compound  case  theory  remark  result
a-HfO2 on a-Al2O3  Hf atom (bonded to 1 H at 1.90 Å and 7 O at 2.00 to 2.73 Å; bonded to the added H; 1.1 Å into the amorphous HfO2 from the interface) at interstitial H (charge -1; 0.2 Å into the amorphous HfO2 from the interface) in a stack  PBEsol ΔSCF on HSE06 geometries  atoms' shifts narrowly missed their lab check; one small model of the interface; includes a wider rearrangement of the stack; the frozen core made Hf's shifts 21% too large in test molecules  Hf 4f core-level shift with respect to the mean binding energy in the interior of a-HfO2 without the defect -0.19 eV; initial-state part of ΔEB(Hf 4f) w.r.t. the mean EB of interior sites in amorphous HfO2 with the defect absent -0.22 eV; core-hole relaxation contribution to the Hf 4f chemical shift vs. the defect-free a-HfO2 interior average 0.03 eV
baddeleyite-type HfO2  Sr replacing Hf neighboring an O-site vacancy, charge -2, on the O site with 3 Hf at 2.04 to 2.14 Å, atom: Hf with 6 O at 2.07 to 2.38 Å, 2.0 Å from the defect  r2SCAN ΔSCF  such values missed their lab check, which had only other elements; the frozen core may make Hf's shifts 10 to 20% too large  Hf 4f core-electron binding energy shift (ΔCEBE) relative to the pristine lattice -1.10 eV; initial-state Hf 4f binding-energy shift with respect to the pristine crystal -0.62 eV; final-state relaxation contribution to the Hf 4f BE shift from the perfect-lattice value -0.48 eV